one F atom on free-standing monolayer 1H-MoS2 with O in place of one S of the upper face; transition-state theory on rev-vdW-DF2 on r2SCAN+rVV10 geometries (remark: not checked against measurements; the atom probably desorbs more easily than it passes; rough, by a factor of ten or more; no tunnelling); log10 of the rate of crossing the barrier through the sheet in s⁻¹ (from where it lands from above, 25 °C): -39.3; log10 of the rate of crossing the barrier through the sheet in s⁻¹ (from where it lands from above, 400 °C): -10.7
system of one HCl molecule and an unsupported graphene layer with a benzene-like C6 unit cut out and each of the 6 rim atoms functionalized with one H; transition-state theory on rev-vdW-DF2 on r2SCAN+rVV10 geometries (remark: not checked against measurements; rough, by a factor of ten or more; no tunnelling); log₁₀ of the per-pore translocation rate in s⁻¹ from gas at 25 °C and 1 bar: -34.1; log₁₀ of the per-pore translocation rate in s⁻¹ from gas at 400 °C and 1 bar: -12.5
one He atom on free-standing monolayer 1H-WS2 with one S vacancy in the upper face; transition-state theory on RPBE-D3(0) on r2SCAN+rVV10 geometries (remark: not checked against measurements; rough, by a factor of ten or more; no tunnelling); log₁₀ of the per-pore translocation rate in s⁻¹ from gas at 25 °C and 1 bar: -93.8; log₁₀ of the per-pore translocation rate in s⁻¹ from gas at 400 °C and 1 bar: -37.9
one Ne atom on free-standing monolayer h-BN with a single N vacancy, the relaxed defect's two sides differ, and one is called the upper; transition-state theory on RPBE-D3(0) on r2SCAN+rVV10 geometries (remark: not checked against measurements; rough, by a factor of ten or more; no tunnelling); log₁₀ of the per-pore translocation rate in s⁻¹ from gas at 25 °C and 1 bar: -97.8; log₁₀ of the per-pore translocation rate in s⁻¹ from gas at 400 °C and 1 bar: -40.0
atomic argon (one atom) on free-standing perfect graphene; transition-state theory on r2SCAN+rVV10 (remark: not checked against measurements; bonds of the sheet break open; rough, by a factor of ten or more; no tunnelling); log₁₀ of the per-pore translocation rate in s⁻¹ from gas at 25 °C and 1 bar: -315.1; log10(prefactor/s⁻¹) for single-pore barrier crossing from the gas (p = 1 bar, T = 25 °C): 5.2; log₁₀ of the per-pore translocation rate in s⁻¹ from gas at 400 °C and 1 bar: -136.4; log10(prefactor/s⁻¹) for single-pore barrier crossing from the gas (p = 1 bar, T = 400 °C): 5.4
single He atom on a pristine freestanding hexagonal SiO2 bilayer; transition-state theory on rev-vdW-DF2 on r2SCAN+rVV10 geometries (remark: not checked against measurements; rough, by a factor of ten or more; no tunnelling); log₁₀ of the per-pore translocation rate in s⁻¹ from gas at 25 °C and 1 bar: 5.2; log₁₀ of the per-pore translocation rate in s⁻¹ from gas at 400 °C and 1 bar: 6.4
atomic neon (one atom) on free-standing perfect graphene; transition-state theory on rev-vdW-DF2 on r2SCAN+rVV10 geometries (remark: not checked against measurements; bonds of the sheet break open; rough, by a factor of ten or more; no tunnelling); log₁₀ of the per-pore translocation rate in s⁻¹ from gas at 25 °C and 1 bar: -249.9; log₁₀ of the per-pore translocation rate in s⁻¹ from gas at 400 °C and 1 bar: -107.4
one Ar atom on free-standing monolayer h-BN with a ten-atom hole (two fused rings) whose 8 rim atoms each carry one H, the relaxed defect's two sides differ, and one is called the upper; transition-state theory on rev-vdW-DF2 on r2SCAN+rVV10 geometries (remark: not checked against measurements; rough, by a factor of ten or more; no tunnelling); log₁₀ of the per-pore translocation rate in s⁻¹ from gas at 25 °C and 1 bar: 3.3; log₁₀ of the per-pore translocation rate in s⁻¹ from gas at 400 °C and 1 bar: 5.1
unsupported defect-free monolayer hexagonal BN carrying a single oxygen atom; transition-state theory on r2SCAN+rVV10 (remark: not checked against measurements; bonds of the sheet break open; the atom probably desorbs more easily than it passes; rough, by a factor of ten or more; no tunnelling); log10 of the rate constant in s⁻¹ for crossing the barrier through the sheet from the landing site at 25 °C: -50.1; log10 of the prefactor for crossing the barrier through the sheet in s⁻¹ (from where it lands, 25 °C): 12.7; log10 of the rate constant in s⁻¹ for crossing the barrier through the sheet from the landing site at 400 °C: -14.9; log10 of the prefactor for crossing the barrier through the sheet in s⁻¹ (from where it lands, 400 °C): 12.9
Si/h-BN (one atom on a free-standing monolayer with a single N vacancy), the relaxed defect's two sides differ, and one is called the upper; transition-state theory on r2SCAN+rVV10 (remark: not checked against measurements; only between two bound sites, not for getting free; leaving the opening costs more; rough, by a factor of ten or more; no tunnelling); log10 of the rate of crossing the barrier through the sheet in s⁻¹ (from where it lands from above, 25 °C): -34.5; log10 of the prefactor for crossing the barrier through the sheet in s⁻¹ (from where it lands from above, 25 °C): 12.5; log10 of the rate of crossing the barrier through the sheet in s⁻¹ (from where it lands from above, 400 °C): -8.2; log10 of the prefactor for crossing the barrier through the sheet in s⁻¹ (from where it lands from above, 400 °C): 12.6
unsupported defect-free monolayer hexagonal BN carrying a single hydrogen atom; transition-state theory on HSE06-D3(BJ) on r2SCAN+rVV10 geometries (remark: not checked against measurements; bonds of the sheet break open; the atom probably desorbs more easily than it passes; rough, by a factor of ten or more; no tunnelling); log10 of the rate constant in s⁻¹ for crossing the barrier through the sheet from the landing site at 25 °C: -46.0; log10 of the rate constant in s⁻¹ for crossing the barrier through the sheet from the landing site at 400 °C: -14.1
one He atom on free-standing graphene with a 21.8° tilt boundary of pentagons and heptagons; transition-state theory on rev-vdW-DF2 on r2SCAN+rVV10 geometries (remark: not checked against measurements; rough, by a factor of ten or more; no tunnelling); log₁₀ of the per-pore translocation rate in s⁻¹ from gas at 25 °C and 1 bar: -88.0; log₁₀ of the per-pore translocation rate in s⁻¹ from gas at 400 °C and 1 bar: -35.4